Simulation summary

CdSe (P63mc) by r²SCAN, static, by perturbation theory → static d for like polarisations in the best direction 37.27 pm/V, powder's static d 20.33 pm/V
Cu2B2Se3S (C2, monoclinic) by r²SCAN, static, by perturbation theory → static d for like polarisations in the best direction 15.78 pm/V, powder's static d 11.22 pm/V
Ga2Te3 (digallium tritelluride) (Cc, monoclinic) by r²SCAN, static, by perturbation theory → static d for like polarisations in the best direction 293.19 pm/V, powder's static d 150.06 pm/V
barium titanium niobium oxide (Ba3TiNb4O15) (Pc, monoclinic) by r²SCAN, static, by perturbation theory → static d for like polarisations in the best direction 16.68 pm/V, powder's static d 11.90 pm/V
strontium titanium niobium oxide (Sr3TiNb4O15) (Pc, monoclinic) by r²SCAN, static, by perturbation theory → static d for like polarisations in the best direction 16.71 pm/V, powder's static d 10.26 pm/V
AgHg2BS4 (Pmn2_1, orthorhombic) by r²SCAN, static, by perturbation theory → static d for like polarisations in the best direction 62.84 pm/V, powder's static d 28.81 pm/V